DFT results

Formula; Symmetry; System; Method; Result
lead germanide (PbGe); P3m1; (112̄0)-oriented surface, t_film = 5.8 Å; DFT-PBEsol; "mean distance to the nearest neighbour 2.773 Å; distance between the film's outermost nuclei 4.755 Å; shortest distance between two atoms 2.507 Å"
GeSiN₂O; P2₁; -; SevenNet-l3i5 (machine-learned potential); formation energy -1.11 eV per atom
TiNbSi4; F222; (110) surface, 8.3 Å film; DFT-PBE; work function 4.26 eV
tungsten rhenium oxide (WReO₆); P4/mmm; neutral tungsten-on-rhenium antisite, 32-atom host supercell; DFT-PBE; "mean outward shift of the defect site's first shell of neighbours 0.016 Å; largest shift of a host atom 0.023 Å"